Simulation summary

Y,F-codoped polar orthorhombic Hf0.5Zr0.5O2 (Pca2₁) with Y on 3.12% of cation sites and F on 1.56% of anion sites, stress-free cell, one SQS of composition Zr16Hf15YO63F, uniform +P to -P reversal, polar ↔ spacer layers
functional: HSE06 on r2SCAN+rVV10 geometries
remark: another path to the same state is lower
calculated bandgap (at the transition state): 6.26 eV